{"formula": "near-interface Si dangling bond backed by three N, Si3N4 on the polar faces of Al0.25Ga0.75N", "case": "5.1 Å into the amorphous Si3N4 from interface 2, the N face, (000-1), of Al0.25Ga0.75N against Si3N4, total charge +1, reaction: Si-H + H on an anion → bare Si + H2", "xc": "r2SCAN", "remark": "one path at one site in one model; the H2 is bound to the site; not checked against measurements", "transition state energy (E_TS) with respect to the isolated neutral DB, gaseous H2 and a hole at the Al0.25Ga0.75N valence band edge [eV]": -0.95, "final-state energy minus the summed energies of the lone neutral dangling bond, gas-phase H2 and a hole at the Al0.25Ga0.75N valence band edge [eV]": -1.54}